Calculations on CsCaSbCl6 [P312] with DD-RSH-CAM yield a calculated widest gap near the Fermi level of 6.174 eV and a calculated gap between filled and empty levels of 6.174 eV. Calculations on a neutral Te-on-Pd antisite defect (TePd) in Pd3Te8 [R-3] (33-atom cell) with GGA-PBEsol yield a density of states within about 0.4 eV of the Fermi level of 0.510 states/eV per atom. With HSE, we obtain for Zr3Cr2N5 (100) [C2/m] (4.4 Å film) a density of states within about 0.2 eV of the Fermi level of 0.188 states/eV per atom, a spin polarisation near the Fermi level of -69.17 % and a largest spin moment on one atom of 2.472 μB. With GGA-PBEsol, we obtain for ZrPtPdIn (110) [F-43m] (9.3 Å film) a work function of 4.10 eV. With r²SCAN, we obtain for FeCo3Ni2 [P-1] a magnetic moment of 1.63 μB per atom. With HSEsol, we obtain for Ti3Co2Au3 (10-10) [P-62m] (11.8 Å film) a density of states within about 0.2 eV of the Fermi level of 0.557 states/eV per atom. With LDA, we obtain for a C atom occupying a N lattice site (CN) in FePdNi2N [P4/mmm] (1 in 6) a density of states within about 0.4 eV of the Fermi level of 1.044 states/eV per atom, a spin polarisation near the Fermi level of -37.78 %, a net spin moment of the cell of 22.29 μB and a largest spin moment on one atom of 2.662 μB. Calculations on the (11-20) surface of CsCrTe2 [R-3m] (6.2 Å film) with r²SCAN yield a work function of 3.36 eV. Calculations on K3F2Br (100) [Immm] (10.7 Å film) with HSE yield a mean distance to the nearest neighbour of 2.671 Å, a distance between the film's outermost nuclei of 9.004 Å and a shortest distance between two atoms of 2.486 Å. With HISS, we obtain for GaAlS3 (010) [Pnma] (3.6 Å film) a calculated band gap of 4.28 eV. Calculations on Ti3AlO (110) [Cmcm] (11.6 Å film) with HSE yield a calculated band gap of 0.00 eV. Calculations on BaMgAu2Zn2 (10-10) [P-3m1] (3.9 Å film) with r²SCAN yield a surface energy of 0.98 J/m².